First-principles data

Zn5HgTe6 in P31m by DFT (r2SCAN) => computed band gap 1.33 eV
tetragonal BeCN₂(110) surface in I-42d, 8.1 Å thick film by MACE-MPA-0+D3(BJ) (machine-learned potential) => surface energy 0.20 J/m2
Sn7Ge9 in P3m1 by r2SCANh => computed gap between filled and empty levels 0.057 eV
cubic CoMg in Fd-3m, neutral vacancy on the Co sublattice (site 1 of 2), in the cobalt-rich limit, using a cell of 24 atoms by r2SCAN+rVV10 (remark: doubtful: it includes the strain energy of another functional's geometry) => formation energy 1.10 eV
Al2NP in Pmc21, C substituting for P, 25% C by mBJ => computed widest gap near the Fermi level 1.181 eV, computed gap between filled and empty levels 0.000 eV
tetragonal Pt₄CaGe₂ in P4₂/mnm by MACE-MPA-0 (machine-learned potential) => volume 17.6 Å³/atom
rhombohedral Zn₂GeO₄ in R-3 by optB88-vdW (remark: doubtful: it includes the strain energy of another functional's geometry) => formation energy -1.75 eV/atom
trigonal Sc₉Mg₃O₂ in P-3m1, Cu on the Mg site (site 2 of 2), 1/6 substitution by DFT (r2SCAN) => lattice constant a 6.342 Å, lattice constant c 7.788 Å, mean distance from the doped site to its 12 nearest neighbours 3.144 Å, change in volume per atom -2.372 %
trigonal Mg₂SrP₂O₈(10-11) surface in P-3, 3.9 Å thick film by hybrid DFT (HSE06) => mean distance to the nearest neighbour 1.686 Å, distance between the film's outermost nuclei 2.171 Å, shortest distance between two atoms 1.502 Å
trigonal PtTaSe₂Te₂ in P-3m1, P on the Se site, 1/8 substitution by MACE-MPA-0 (machine-learned potential) (remark: doubtful: it includes the strain energy of another functional's geometry) => substitution energy 0.52 eV
orthorhombic Al₁₀CuCoW₄ in Pmmm by PET-OMat-S (machine-learned potential) => bulk modulus 149 GPa
trigonal Ga₈P₃As₂Sb₃ in P3m1, neutral native P interstitial, 48-site supercell by BLYP => computed gap between filled and empty levels 0.000 eV
orthorhombic Sn₄CuNiCa₂(010) surface in Amm2, 4.4 Å thick film by r2SCAN+rVV10 => density of states within about 0.2 eV of the Fermi level 0.512 states/eV per atom
tetragonal Au₂Zr₅HfN₂ in I4/mmm by hybrid DFT (HSE06) => computed band gap 0.00 eV
tetragonal Cu₃NiCo in I4mm by DFT (PBEsol) => formation energy 0.04 eV/atom
tetragonal MnRb₂F₅ in P4/mmm, Co on the Mn site, 1/4 substitution by DFT (r2SCAN) (remark: doubtful: the moment doesn't fit the electron count, so bands are partly filled on this k-mesh) => computed widest gap near the Fermi level 1.091 eV, computed gap between filled and empty levels 0.000 eV
tetragonal Nb₂TaSi₂ in P4/mbm, neutral vacancy on the Si sublattice, 30-atom cell, chemical potentials of the pure elements by r2SCAN+D3(BJ)+SOC => formation energy 2.28 eV
tetragonal Al₂Ru in I4/mmm, Cd on the Al site, 1/32 substitution by rMS-RPBEl => computed gap between filled and empty levels 0.000 eV
rhombohedral ZnMgSSe(11-20) surface in R3m, 8.0 Å thick film by HSE06@PBE => electron affinity 3.18 eV
Hf3Zr2S9Te in Cm, sheet, 2 layers by r2SCAN+D3(BJ) => computed smallest direct gap 0.399 eV
tetragonal Pd₅MnS in P4/mmm, Mg on the Mn site, 1/4 substitution by DFT (PBEsol) => density of states within about 0.4 eV of the Fermi level 0.421 states/eV per atom, spin polarisation near the Fermi level 15.23 %, net spin moment of the cell 14.49 μB, largest spin moment on one atom 4.144 μB
Ag8Al in I4/mmm, (100) surface, 4.3 Å film by hybrid DFT (HSE06) => computed band gap 0.00 eV
monoclinic Ga₇NP₃As₃ in Cm, Sb on the P site (site 2 of 3), 1/9 substitution by AM05 => computed gap between filled and empty levels 0.000 eV
tetragonal ZnPd₅P in P4/mmm, As on the P site, 1/4 substitution by hybrid DFT (HSE06) => substitution energy 0.54 eV
Sr3SeTe2 in Immm, (001) surface, 20.6 Å film by optB88-vdW => ionization potential 4.13 eV
trigonal Al₃Co₂ in P-3m1 by revTPSS => density of states within about 0.4 eV of the Fermi level 0.737 states/eV per atom
cubic TiSe₂(001) surface in Fd-3m, 10.0 Å thick film by HISS => electron affinity 5.33 eV
Rh8Pt in I4/mmm, (110) surface, 11.4 Å film by DFT (r2SCAN) => work function 5.15 eV
hexagonal Ni₆PdFe in P-6m2 by HISS => density of states within about 0.4 eV of the Fermi level 0.230 states/eV per atom, spin polarisation near the Fermi level -24.51 %, largest spin moment on one atom 3.423 μB
tetragonal Pd₆PtCr in P4/mmm, Au on the Pt site, 1/4 substitution by mBEEF (remark: doubtful) => net spin moment of the cell 8.093 μB
trigonal ZnHg₂MgS₄ in P3m1 by PET-MAD-S 1.6 (machine-learned potential) => bulk modulus 59 GPa
BaSnS3 in Pnma, (010) surface, 5.9 Å film by MACE-MPA-0 (machine-learned potential) => surface energy 0.32 J/m2